Computed values

formula & functional & plasma energy ħω_p [eV] & r.m.s. band velocity at the Fermi level [×10⁶ m/s] & density of states at the Fermi level for both spins [per eV per atom] & electron–phonon mass-enhancement parameter λ & transport electron-phonon coupling constant & phonon energy ħω where cumulative λtr(ω) reaches λtr/2 [meV] \\
\hline
cuprostibite (dicopper antimonide) & PBEsol + SOC & 6.4 & 0.92 & 0.29 & 0.32 & 0.34 & 12 \\